{"formula": "HfPtS4", "sg": "No. 10", "case": "(100) biaxial strain, ε = -0.75%", "xc": "SevenNet-0+D3(BJ) (machine-learned potential)", "energy relative to the unstrained cell [meV/atom]": 0.806, "mean in-plane stress, positive in tension [GPa]": -0.922}